{"compound": "GaP:Te (F-43m, N_Te = 7.7×10²⁰ cm⁻³, 3.12% of P sites)", "system": "periodic charge-neutral doping, pristine r2SCAN lattice constants", "method": "r2SCAN meta-GGA", "remark": "not checked against measurements", "change from spin-orbit coupling in the Fermi level's depth in the band (undoped host with as many electrons in rigid bands) [eV]": 0.000}
{"compound": "cubic SrTiO3 (Pm-3m) with W at 12.5% of the Ti positions and a dopant density of 2.1 × 10²¹ /cm³", "system": "periodic charge-neutral doping, pristine r2SCAN lattice constants", "method": "r2SCAN meta-GGA", "remark": "not checked against measurements", "change from spin-orbit coupling in the Fermi level's depth in the band (undoped host with as many electrons in rigid bands) [eV]": 0.009}